Calculated properties

CaMgCu (Pnma) by GGA-PBE => shear modulus 19 GPa, Young's modulus 49 GPa
C14 Laves phase ThMn₂ (P6₃/mmc, No. 194) by r²SCAN => shear modulus 49 GPa, Young's modulus 116 GPa
zirconium sesquioxide (P4₂/nmc, No. 137) by GGA-PBE => shear modulus 117 GPa, Young's modulus 300 GPa
Ti₄TcSi₂B (Ima2, No. 46) by r²SCAN => shear modulus 125 GPa, Young's modulus 306 GPa